RPBE run on adsorbed rhenium cluster of 4 atoms on the clean W-terminated WC(0001) surface, lowest-lying isomer found, unreacted with the support (remark: the same calculation in r2SCAN+rVV10 missed its lab check) finished: binding energy per atom against isolated adatoms (positive if bound) = 0.28 eV, energy to detach one atom as an isolated adatom = 0.85 eV, energy per atom relative to the bulk metal = 1.15 eV, binding energy per atom against free atoms (positive if bound) = 5.90 eV, energy to split into adsorbed clusters of 2 and 2 atoms = 1.42 eV
HSE06 run on β-gallium sesquioxide, Ti_Ga-Oᵢ pair, charge 0, spin 1/2, on the Ga site with 6 O at a mean 2.00 Å, about C1 symmetry, nucleus: O with 3 Ga at 1.84 to 1.93 Å, 2.24 Å from the atom with the most spin (remark: this charge is never the stable one) finished: net p spin on the atom (in its PAW sphere) = 0.079 electrons
r2SCAN on HSE06 geometries run on corundum (aluminum(III) oxide), Hg_Al, charge +2, spin 1/2, about C1 symmetry, nucleus: O with 3 Al at 1.93 to 2.11 Å and 1 Hg at 2.05 Å, 2.68 Å from the atom with the most spin (remark: in a test radical the isotropic part was over 25% off the all-electron value) finished: isotropic ¹⁷O hyperfine coupling a = -12.7 MHz, axial ¹⁷O hyperfine coupling b (A∥ = a + 2b) = -9.13 MHz
r2SCAN+rVV10 run on polar orthorhombic (Pca21) HfO₂ with La on 6.25% of the cation sites and H on 3.12% of the anion sites, zero external stress, one special quasi-random Hf₃₀La₂O₆₂H₂ cell, domain-wall-free switching with interchange of the spacer and polar layers finished: mean travel of the anions relative to the cations = 0.554 Å, effective charge of an anion over its travel = -1.91 e
optB88-vdW//rev-vdW-DF2 run on splitting of H₂* into 2 H* on IrAl(110) terminated by both Al and Ir, with I precoverage of 4.9 per nm², slab area 1.02 × 10⁻¹⁴ cm² per cell (remark: the same calculation in rev-vdW-DF2 missed its lab check on clean surfaces' barriers) finished: reverse activation barrier from the separately adsorbed products = 1.72 eV, energy of the transition state relative to the gas-phase reactant = 1.07 eV
RPBE//rev-vdW-DF2 run on Rh(hfac)(CO)₂(ads) → Rh(CF₃C(O)CC(CF₃)O)(CO)₂(ads) + H(ads) on Rh(111) bearing 10.2 Si atoms per square nanometre, 1.57 nm² cell, hfac: hexafluoroacetylacetonate (remark: the surface itself rearranges; the barrier may be too high, as the path starts above the reactants' lowest state) finished: activation barrier from the adsorbed reactant = 0.77 eV
r2SCAN molecular dynamics run on monolayer MoS₂ decorated with H at 1.4 per nm², recoil ejection of SH from the surface, single trajectory, recoil energy 3.371 eV, whole SH group kicked along the outward surface normal, 3 S–Mo bonds to the surface, group's S atom 1.06 Å below the topmost atom, 1.40 nm² cell, 0 K finished: gain in potential energy (at 13.64 fs) = 0.83 eV, gain in potential energy (at 26.84 fs) = 1.54 eV, gain in potential energy (at 46.64 fs) = 2.12 eV, gain in potential energy (at 71.46 fs) = 2.60 eV, gain in potential energy (at 106.66 fs) = 2.77 eV
rev-vdW-DF2 run on Nb in place of one Mo atom 1.2 Å below the Si-terminated hexagonal MoSi2(10-11) surface finished: height of Nb above the clean surface's top atoms = -1.07 Å, displacement of Nb from the lattice site = 0.13 Å, distance from Nb to the nearest Si = 2.56 Å, Bader charge of Nb = 0.81 e, largest displacement of a host atom = 0.10 Å
PBE0-D3(BJ)//ωB97X-D3(BJ) run on homogeneous gas reaction in which Ta(CH₃)₃Cl₂ and Ga(CH₃)₃ swap ligands to yield Ta(CH₃)₄Cl and Ga(CH₃)₂Cl (remark: not checked against measurements) finished: reaction enthalpy at 298 K = 46.5 kJ/mol
rev-vdW-DF2 run on SiHCl₃* → SiHCl₂* + Cl* on Br-precovered, Si-terminated tetragonal WSi₂(112) (6.4 Br/nm²), slab area 1.24 × 10⁻¹⁴ cm² per cell (remark: this method missed its lab check on clean surfaces' barriers; the surface itself rearranges; the layer has a lower arrangement that the search missed; the barrier may be too high, as the path starts above the reactants' lowest state; the layer rearranges into a higher form than its reference, and a lower one may exist) finished: activation barrier from the adsorbed reactant = 2.03 eV
transition-state theory with Eckart tunneling on ωB97M-V//ωB97X-D3(BJ) run on the gas-phase addition W((CH3)3CN)2(N(CH3)2)2 + HCl → W((CH3)3CNH)((CH3)3CN)(N(CH3)2)2Cl (remark: not checked against measurements; overstated, as the saddle lies below the reactants; may be far slower at low pressure) finished: log10 of the reaction probability per collision (100 °C, high-pressure limit) = -0.8, log10 of the reaction probability per collision (200 °C, high-pressure limit) = -1.6, log10 of the reaction probability per collision (300 °C, high-pressure limit) = -2.1, log10 of the reaction probability per collision (400 °C, high-pressure limit) = -2.4
PBEsol ΔSCF on r2SCAN+rVV10 geometries run on amorphous Ta₂O₅ surface at a coverage of 4.7 OH per nm², surface O atom (bonded to 2 H and Ta; donating an H bond to Cl; 2.0 Å below the adsorbate-free surface's top heavy atom) beside the adsorbed product of the step O-H* + TaCl5 → O-TaCl4* + HCl, coverage 0.79 × 10¹⁴ cm⁻² (remark: its lab check passed, but had no case like this; one small patch, and a learned potential made the glass; the surface is metastable, as it has a lower form; the product may have lower forms) finished: core-level O 1s binding energy (from the vacuum level of the adsorbate-free surface, calibrated to one measured line) = 538.42 eV, core-level O 1s binding-energy shift (relative to the substrate's own line) = 3.08 eV
HSE06 on r2SCAN geometries run on amorphous Ga-Zn oxide (Ga:Zn = 2:1), O atom (bonded to 2 Ga and 1 Zn; 2.81 Å from the defect) at an O vacancy holding one H (charge -1; as H on metal; the missing O was bonded to 2 Ga and 1 Zn; nearest metals Ga at 1.7 Å, Zn at 2.0 Å, Ga at 2.5 Å, Zn at 3.0 Å and Ga at 3.1 Å) (remark: such values missed their lab check; a learned potential made the glass; metals trap two of the electrons) finished: quadrupole coupling C_Q of ¹⁷O = 5.33 MHz
PBEsol on r2SCAN geometries run on excess Ru atom in non-crystalline SrTiO₃, q = +2, midgap Fermi level, mean over the most stable site in each supercell (remark: not checked against measurements; a learned potential made the glass; this method may prefer other sites) finished: solution energy (against bulk Ru) = 2.19 eV, solution energy (against a free Ru atom) = -5.58 eV
CCSD(T)//ωB97X-D3(BJ) run on dissociative electron attachment to gas-phase C₂F₅CH₂OH yielding CF₃CFCH₂OH⁻ + F, parent molecule: 2,2,3,3,3-pentafluoro-1-propanol (remark: not checked against measurements) finished: thermochemical threshold energy at 0 K = 3.19 eV
r2SCAN + T-matrix and Boltzmann transport run on wurtzite aluminium nitride (P6₃mc, #186), Ta_Al, charge state +1, 1 unpaired electron, free-carrier scattering neglected, defect concentration 1×10²⁰ cm⁻³, directionally averaged (remark: this method missed its lab check on dopants that give free carriers; the defect's scattering is probably a little low; leaves out scattering by the defect's spin or reorientation; the force constants are rough) finished: lattice thermal conductivity at 200 K = 125 W/(m K), lattice thermal conductivity at 400 K = 86.3 W/(m K), lattice thermal conductivity at 600 K = 65.4 W/(m K)
r2SCAN+rVV10 run on clean Mo(110) surface, band of the antisymmetric stretch of H bonded to Mo and Si (mixed with the symmetric stretch of H bonded to Mo and Si; 2 modes per cell) at the reacting site after the step SiH3(NiPr2) → SiH3* + NiPr2*, computational cell 1.1 nm² in area (remark: the product may have lower forms) finished: share of the named motion in the band = 59 %
RPBE on rescaled r2SCAN geometries run on hexagonal TaN (tantalum(III) nitride) (P6̄m2, #187), Arᵢ, Ar replaces N and the displaced N goes off-lattice (lowest-energy site), 6 Ta/4 N neighbours, vs. Ar gas (remark: not checked against measurements; the small cell strains the interstitial, raising its energy; a lower, broken-up form of the interstitial isn't counted) finished: solution energy (without zero-point energy) = 16.89 eV, solution energy (with zero-point energy from r2SCAN) = 16.96 eV
r2SCAN+rVV10 run on pyridine adsorbed on α-cristobalite SiO2(101) with 4.9 Si-H per nm², coverage 0.61 per nm², intact finished: deformation energy of the surface = 0.01 eV, deformation energy of the adsorbate = 0.00 eV, interaction energy of the deformed adsorbate and surface = -0.36 eV, nonlocal dispersion term of the adsorption energy = -0.22 eV
HSE06 on r2SCAN+rVV10 geometries run on Li-Zr co-doped wurtzite GaN with 8.33% Li and 16.7% Zr on the cation sites, unstressed, one Ga₃₆Zr₈Li₄N₄₈ SQS, +P to −P along the lowest unconstrained path located, 48 f.u. switched finished: calculated band gap (at the transition state) = 2.37 eV
r2SCAN+rVV10 on rescaled rev-vdW-DF2 geometries run on Br substituting for one Si atom at a depth of 3.4 Å in Si/Ti-terminated TiSi(210), axes b < c < a (remark: the same calculation in rev-vdW-DF2 missed its lab check on pure metals) finished: substitution energy (Br taken from gaseous HBr minus ½ H2, Si returned to solid Si) = 3.10 eV, segregation energy (from the like site 5.0 Å deep, negative if this site is favored) = -0.17 eV
r2SCAN+rVV10 run on V_W in the near-interface region of amorphous Al₂O₃ on a WSe₂ monolayer, 3.2 Å deep in single-layer WSe₂ (interface 2), Se-coordinated site, CN = 6 (remark: one site in one model; one charge is only metastable; includes a wider rearrangement of the stack; the carrier is trapped on other atoms nearby; not converged with the cell's size; a broken-symmetry spin state; the same calculation in HSE06 missed its lab check) finished: transition level above valence band of monolayer WSe2 (-3/-4) = 1.51 eV
HSE06 run on CuAu-type In₀.₅Ga₀.₅As, S_As-Vac_Ga pair, ordered alloy, ground-state structure in each charge state (remark: not checked against measurements) finished: relaxation volume (charge 0) = -6.7 Å³, slope of the formation energy with tensile biaxial strain in the (001) plane (charge 0) = -17 meV/%, slope of the formation energy with tensile strain under uniaxial stress along [100] of the tetragonal cell (charge 0, minimum over orientations) = -32 meV/%, slope of the formation energy with tensile strain under uniaxial stress along [100] of the tetragonal cell (charge 0, maximum over orientations) = 15 meV/%
r2SCAN run on amorphous indium-gallium oxide (2:1 In:Ga), In atom (bonded to 6 O; 2.67 Å from the defect) at an O vacancy holding one H (charge +1; as H on metal; the missing O was bonded to 2 In and 1 Ga; nearest metals Ga at 1.9 Å, In at 2.1 Å, In at 2.7 Å, In at 3.3 Å and In at 3.5 Å) (remark: such values missed their lab check, which had only other elements; a learned potential made the glass) finished: quadrupole coupling C_Q of ¹¹⁵In = -305 MHz, field-gradient asymmetry η = 0.54
DD-RSH-CAM run on zinc-blende cadmium(II) telluride (F4̄3m, #216), Ga_Cd finished: distance from the Ga atom to its nearest neighbour, Te (charge +1) = 2.65 Å, displacement of the Ga atom from the lattice site (charge +1) = 0.01 Å, distance from the Ga atom to its nearest neighbour, Te (charge -1) = 2.90 Å, displacement of the Ga atom from the lattice site (charge -1) = 2.05 Å
r2SCAN+rVV10//rev-vdW-DF2 run on MoO₂Cl₂(ads) on Mo₃Si(110) (Si-term., 7.4 CH₃/nm² preadsorbed), slab area 1.35 × 10⁻¹⁴ cm² per cell (remark: the same calculation in rev-vdW-DF2 missed its lab check on clean surfaces; the surface itself rearranges; the layer rearranges into a higher form than its reference, and a lower one may exist; it may split as it lands; the layer has a lower arrangement that the search missed) finished: change in adsorption energy from the clean surface (positive if weaker) = 1.55 eV
ωB97M-V//r2SCAN+rVV10 run on sixfold-coordinated site on the α-AlF₃ (011̄2) surface, reaction Al* + F* + C2H6(g) → Al(C2H5)* + HF(g) at a top Al atom (originally bonded to 6 F), periodic surface cell, 1.92 nm² in area (remark: not checked against measurements) finished: reaction energy of the ligand's uptake = 2.09 eV
HISS run on an As dangling bond (backed by one Al, one Ga and one In) near the interface of Al2O3 on As-terminated In0.5Ga0.5As(001), 1.0 Å into the In0.5Ga0.5As from interface 2, the lower As-terminated (001) face of In0.5Ga0.5As against Al2O3, total charge 0, reaction: As-H + HCl → As-Cl + H2 (remark: one path at one site in one model; an end point may not be fully relaxed; the path dips below its end; not checked against measurements) finished: reaction energy (final less initial state) = -0.63 eV
HSE06 ΔSCF on r2SCAN+rVV10 geometries run on (001)-oriented monoclinic ZrO₂ after surface hydroxylation (7.5 × 10¹⁴ OH/cm² in bridging sites), C atom (in C2H3O2; bonded to 2 O and C) of reacted acetic acid (split into C2H3O2 (on Zr) and H (on O)), coverage 0.93 × 10¹⁴ cm⁻² (remark: its lab check passed, but had no case like this; other products may be lower; less sure, as electrons probably drifted into a level that the hole pulls down) finished: core-level C 1s binding energy (from the vacuum level of the adsorbate-free surface, calibrated to one measured line) = 293.75 eV
r2SCAN on r2SCAN+rVV10 geometries run on clean TiN(100) surface, intact adsorbed CH3F, coverage 0.86 × 10¹⁴ cm⁻² finished: work function with the adsorbate = 2.26 eV
r2SCAN+rVV10 run on tetragonal (P42/nmc) Hf0.5Zr0.5O2 with Sr on 6.25% of the cation sites and Ta on 12.5% of the cation sites, stress-free, one quasi-random Hf13Zr13Ta4Sr2O64 cell (remark: not checked against measurements; the tetragonal cell is distorted, and is tetragonal only on average) finished: calculated band gap (counting any defect levels) = 3.98 eV
HSE06 run on In on P's site near the interface of pseudomorphic In0.5Ga0.5As on InP(001), 8.1 Å into the InP from interface 1, at a site bonded to 4 In, Fermi level at the VBM of In0.5Ga0.5As, against tetragonal In and black P (remark: one site in one model; not converged with the cell's size; a hybrid's energy for a metal is a doubtful reference; not checked against measurements) finished: formation energy (charge +2) = 3.10 eV